First-principles data

1. gaseous Ti(SiMe3)Cl3⁻, doublet, anion of: trichloro(trimethylsilyl)titanium: ωB97X-D3(BJ) Ti-Si internuclear distance 2.549 Å, shortest Ti–Cl bond length (central atom to ligand) 2.277 Å, longest center-to-ligand Ti–Cl distance 2.306 Å, smallest ∠(Cl–Ti–Cl) 110 °, maximum Cl-Ti-Cl angle 123 °, smallest angle between Ti–Cl and Ti–Si bonds at the same Ti atom 99 °
2. gaseous Ti(SiMe3)Cl3, name: trichloro(trimethylsilyl)titanium: ωB97X-D3(BJ) Ti-Si internuclear distance 2.513 Å, centre-to-ligand Ti–Cl distance 2.186 Å, chlorine–titanium–chlorine angle 119 °, chlorine–titanium–silicon angle 95 °
3. gaseous Ti(SiMe3)(OMe)3: PBE0-D3(BJ) Ti-Si bond length (central atom to ligand) 2.571 Å, Ti-O bond length (central atom to ligand) 1.777 Å, intrinsic atomic orbital charge on the central Ti 1.25 e, QTAIM charge on the central Ti 1.99 e
4. gaseous Ti(SiH3)Cl3⁺, doublet, rearranged, cation of: trichloro(silyl)titanium: ωB97X-D3(BJ) Ti-Si internuclear distance 2.870 Å, shortest Ti–Cl distance 2.152 Å